DFT results

Compound  Symmetry  Theory  Heat capacity per unit mass at constant volume and 298 K [kJ/(kg K)]
Mg2HgZnSe4  I-42m  r2SCAN+rVV10  0.297
Sm2ZrS5  Pnma, No. 62  r2SCAN meta-GGA  0.330
LaCuTe2  P21/c  r2SCAN+rVV10  0.213
CoCrF6  P-1, No. 2  r2SCAN+U  0.720
SrAl2(P2O7)2  P-1, No. 2  r2SCAN meta-GGA  0.657
Y2SiO5  P21/c  r2SCAN meta-GGA  0.503
K2MgH4  I4/mmm  r2SCAN meta-GGA  0.990
CsSO3F  P21/c  r2SCAN meta-GGA  0.459